Sr2Pt4SnSb3 in P-4m2, no. 115 by r²SCAN -> width of the hyperbolic frequency range 0.00 eV, ⟨ε2^inter⟩ (800–2500 nm) 26
LiGd2IrO6 in P21/c, no. 14 by r²SCAN -> magnitude of the Gd spin magnetic moment with spin-orbit coupling 6.81 μB, magnitude of the Ir spin magnetic moment with spin-orbit coupling 0.71 μB, total spin magnetization with SOC 12.15 μB per formula unit
NiCu2 in P-3m1 by r²SCAN -> shortest Ni–Cu distance 2.49 angstrom
beta-cuprous mercuric iodide by r2SCAN+rVV10 -> C11 35.1 GPa, C12 24.7 GPa, C13 19.4 GPa, C33 28.4 GPa, C44 12.0 GPa, C66 17.5 GPa
TaNbS in P4/nmm by HSE -> calculated band gap 0.00 eV
Ce6Mg23Si in Fm-3m, no. 225 by r²SCAN -> log-log slope of magnetic moment versus volume 0.20, bulk modulus −V(∂P/∂V) 38.8 GPa
YCo4B4 in P42/n, no. 86 by r²SCAN -> electronic density of states at the Fermi level N(EF) 0.29 per eV per atom
Y4IrAl12 in Im-3m, no. 229 by r²SCAN -> calculated band gap including spin-orbit coupling 0.00 eV
Li2SnSe3·7H2O in P-1, no. 2 by r2SCAN+rVV10 -> formation energy -1.06 eV atom⁻¹
TaRh3Ga2 in P4/mmm, no. 123 by r²SCAN -> bulk modulus B0 233 GPa
CuInHfS4 in Imma, no. 74 by r2SCAN shifted to the HSE06 gap -> zero-frequency electronic refractive index 2.89, high-frequency relative permittivity 8.33, n at 589 nm 3.31, static electronic birefringence 0.132, birefringence Δn at 589 nm 0.317, E_onset (direct absorption, α = 1/μm) 1.42 eV
CaCd2 in Imma, no. 74 by r²SCAN -> Ca-site Vzz -0.58 ×10²¹ V/m², asymmetry parameter of the electric field gradient at Ca 0.63, modulus of the calcium nuclear quadrupole coupling e²Qq/h 0.569 MHz, highest pure quadrupole resonance frequency of calcium 0.117 MHz, Cd-site Vzz 8.41 ×10²¹ V/m², asymmetry parameter of the electric field gradient at Cd 0.31
GdInI in P-3m1, no. 164 by r2SCAN+rVV10 shifted to the HSE06 gap -> calculated absorption edge offset above Eg 0.29 eV, E_onset (direct absorption, α = 10/μm) 1.18 eV, α_direct at λ = 589 nm 47 per μm, ideal solar cell efficiency for a 0.5 μm thick absorber with direct absorption only 1.0 %
CaBi2F12 in P-1, no. 2 by r2SCAN+rVV10 shifted to the HSE06 gap -> E_onset (direct absorption, α = 1/μm) 5.03 eV, calculated absorption edge offset above Eg 0.03 eV, E_onset (direct absorption, α = 10/μm) 5.30 eV, α_direct at λ = 589 nm 0.00 per μm, ideal solar cell efficiency for a 0.5 μm thick absorber with direct absorption only 0.0 %
Y6RuBi2 in P-62m, no. 189 by r2SCAN+rVV10 -> electronic density of states at the Fermi level N(EF) 0.60 per eV per atom
Zr5Fe4Zn in P4/mmm, no. 123 by r²SCAN -> largest local spin moment inside an integration sphere 1.62 μB
C8H6N3NaO2 in C2/c, no. 15 by r2SCAN+rVV10 -> atomic volume 9.8 Å³/atom
La2YAlC in P4/mmm, no. 123 by r²SCAN -> mean atoms-in-molecules (AIM) basin volume for La 25.2 Å3, mean atoms-in-molecules (AIM) basin volume for Y 19.3 Å3, mean atoms-in-molecules (AIM) basin volume for Al 45.8 Å3, mean atoms-in-molecules (AIM) basin volume for C 18.8 Å3
RbLiSm2S4 in Cmcm, no. 63 by r2SCAN+rVV10 -> electron effective mass m* 0.57 m0
La6Sn2TeSe3 in C2/m, no. 12 by r2SCAN+rVV10 -> electronic density of states at the Fermi level N(EF) 0.38 per eV per atom
Li4SiSe4 in Cmcm, no. 63 by r2SCAN shifted to the HSE06 gap -> E_onset (direct absorption, α = 1/μm) 3.54 eV, calculated absorption edge offset above Eg 0.59 eV, E_onset (direct absorption, α = 10/μm) 4.15 eV, α_direct at λ = 589 nm 0.00 per μm, ideal solar cell efficiency for a 0.5 μm thick absorber with direct absorption only 1.1 %
Mg2AlSn in I4/mmm, no. 139 by r²SCAN -> reflectance at 450 nm 77 %, reflectance at 550 nm 76 %, reflectance at 633 nm 79 %, reflectance at 650 nm 77 %
PdCuAu4 in C2/m, no. 12 by r²SCAN -> Bader partial charge averaged over Pd sites 0.02 e, Bader partial charge averaged over Cu sites 0.40 e, Bader partial charge averaged over Au sites -0.11 e
Li2Nb4O11 in C2/c, no. 15 by r²SCAN -> hole effective mass along b 1.7 m0, mh* (6° from a) 2.5 m0, hole mass 6° off the ab-plane normal 11 m0
BaZr4S8 in R-3m, no. 166 by r2SCAN+rVV10 -> atomic volume 26.6 Å³/atom
Mg2RhIn in I-4m2, no. 119 by r²SCAN -> mean atoms-in-molecules (AIM) basin volume for Mg 6.1 Å3, mean atoms-in-molecules (AIM) basin volume for Rh 30.7 Å3, mean atoms-in-molecules (AIM) basin volume for In 27.2 Å3
Ti3GaN in Cmcm, no. 63 by r²SCAN -> elastic shear modulus 114 GPa, modulus of elasticity in tension 278 GPa, Poisson's ratio 0.22, crystal density 5.58 g/cm^3, bulk modulus −V(∂P/∂V) 166 GPa, A^U 0.23
Ba2Au3Bi5 in Ibam, no. 72 by r2SCAN+rVV10 -> Ba-site Vzz 3.88 ×10²¹ V/m², asymmetry parameter of the electric field gradient at Ba 0.37, modulus of the barium nuclear quadrupole coupling e²Qq/h 22.2 MHz, highest pure quadrupole resonance frequency of barium 11.3 MHz
Cs2AgVBr6 in Fm-3m by r2SCAN+U+rVV10 -> splitting between the top valence band and the next same-spin band 0.00 eV
ordered Hf0.5Zr0.5O2 in P-1, no. 2 by r²SCAN -> B/G 2.03, vl 6.43 km s⁻¹, transverse elastic wave velocity vt 3.51 km s⁻¹, Debye sound velocity vD 3.91 km s⁻¹, ΘD 514 K, minimum lattice thermal conductivity κ_min 1.5 W/m-K
BiSBr in Pnma by HSE -> calculated band gap 2.63 eV; vs experiment: band gap = 1.88 eV (SbSI type)
Ac2NpN2Te2 in C2/m by r2SCAN+rVV10 -> Ac-site Vzz 21.1 ×10²¹ V/m², asymmetry parameter of the electric field gradient at Ac 0.70, N-site Vzz -0.82 ×10²¹ V/m², asymmetry parameter of the electric field gradient at N 0.18, modulus of the nitrogen nuclear quadrupole coupling e²Qq/h 0.406 MHz, highest pure quadrupole resonance frequency of nitrogen 0.322 MHz